| compound | space group | case | theory | remark | result |
|---|---|---|---|---|---|
| alpha-Al2O3 | No. 167 | gallium–hydrogen defect pair (Ga_Al–H_i), q = -1, point group C3 | HSE06 at r²SCAN's lattice | - | length of the defect's H-Ga bond 1.582 Å |
| cubic BN | No. 216 | iron atom occupying a boron lattice site, neutral defect with 5 unpaired electrons, concentration 1 × 10²⁰ cm⁻³ | HSE06 (partly with r²SCAN force constants) + T-matrix and Boltzmann transport | the same calculation in r2SCAN missed its lab check; leaves out scattering by the defect's spin or reorientation | lattice contribution to the thermal conductivity at 200 K 577 W/mK; lattice contribution to the thermal conductivity at 400 K 324 W/mK; lattice contribution to the thermal conductivity at 600 K 276 W/mK |
| Cl/Si(001)-(2×1) | - | band of the antisymmetric Si-Cl stretch of Cl bonded to Si (2 modes per cell) at the reacting site after the step SiCl2(g) + Cl* → SiCl3* (at a surface Ge atom next to Ge), cell covering 2.4 square nanometres | rev-vdW-DF2 | not checked against measurements; the product may have lower forms | out-of-plane IR intensity per cell 24 km/mol |
| gas-phase dissociative ionization e⁻ + Ni(CO)(CNMe) → Ni(CNMe)⁺ + CO + 2 e⁻ | - | CNMe: methyl isocyanide | CCSD(T)//ωB97X-D3(BJ) | not checked against measurements; a large triples correction | thermochemical reaction threshold ΔE(0 K) 8.54 eV |